r2SCAN+rVV10 gives tetragonal ZnBeTe2 (space group P-4m2, No. 115) an avg. Bader charge (Zn) of 0.57 e, an avg. Bader charge (Be) of 1.55 e and an avg. Bader charge (Te) of -1.06 e. DFT (r2SCAN) gives orthorhombic WNi3 (space group Pmmn, No. 59) an avg. Bader charge (W) of 0.85 e and an avg. Bader charge (Ni) of -0.28 e. DFT (r2SCAN) predicts that NiInZrS3 (space group P-1) has an avg. Bader charge (Ni) of 0.44 e, an avg. Bader charge (In) of 0.78 e, an avg. Bader charge (Zr) of 2.07 e and an avg. Bader charge (S) of -1.10 e. DFT (r2SCAN) gives tetragonal MoRh6Zn (space group P4/mmm, No. 123) an avg. Bader charge (Mo) of 1.10 e, an avg. Bader charge (Rh) of -0.27 e and an avg. Bader charge (Zn) of 0.49 e.